Computed values

Q: What does HSE06 give for La on Hf's site next to interstitial Cu in monoclinic HfO2 (space group P21/c) (charge -1, spin 1/2, about C1 symmetry, nucleus: La with 7 O at 2.24 to 2.46 Å, part of the defect, 3.05 Å from the atom with the most spin) (remark: hardly checked against measurements for such a metal; this charge is never the stable one; the isotropic part lacks core polarization)?
A: The eigenvalue of the ¹³⁹La hyperfine interaction tensor with the smallest absolute value is -4.72 MHz, the middle eigenvalue of the ¹³⁹La hyperfine interaction tensor (ordered by absolute value) is -5.28 MHz and the largest-magnitude principal value of the ¹³⁹La hyperfine tensor is -5.79 MHz.

Task: estimate the HSE06 result for substitutional cobalt on the lanthanum site in hexagonal lanthanum oxide (charge -1, spin 3/2, about C3v symmetry, nucleus: La with 7 O at 2.33 to 2.81 Å, 3.3 Å from the atom with the most spin, mean of 3 alike) (remark: hardly checked against measurements for such a metal; the isotropic part lacks core polarization).
Answer: eigenvalue of the ¹³⁹La hyperfine interaction tensor with the smallest absolute value -0.13 MHz, middle eigenvalue of the ¹³⁹La hyperfine interaction tensor (ordered by absolute value) -0.28 MHz and largest-magnitude principal value of the ¹³⁹La hyperfine tensor 0.60 MHz